Simulation summary

When V_Ga-H_i in β-Ga2O3 (charge -1, spin 1/2, on the Ga site with 4 O at a mean 1.84 Å, about Cs symmetry, nucleus: H with 1 O at 0.97 Å, part of the defect, 6.45 Å from the atom with the most spin) is calculated with DFT-HSE06, the isotropic ¹H hyperfine coupling a is 0.01 MHz, the axial ¹H hyperfine coupling b (A∥ = a + 2b) is 0.32 MHz and the net spin on the atom (in its Voronoi cell) is 0.000 electrons.
When H_i-O_i in polar orthorhombic HfO2 (Pca2_1) (charge 0, spin 1/2, about C1 symmetry, nucleus: H with 1 O at 0.99 Å and 1 Hf at 2.26 Å, part of the defect, 3.2 Å from the atom with the most spin) is calculated with r2SCAN on HSE06 geometries (remark: this charge is never the stable one; the electron may be partly the host's own), the isotropic ¹H hyperfine coupling a is 4.64 MHz, the axial ¹H hyperfine coupling b (A∥ = a + 2b) is 2.34 MHz and the net spin on the atom (in its Voronoi cell) is 0.003 electrons.